## CsSc3RuRhSn [I4/mmm, tetragonal]
r2SCAN results
shear modulus: 23 GPa
Young's modulus: 57 GPa

## ScAu2Al [Fm-3m]
r2SCAN results
bulk modulus: 129 GPa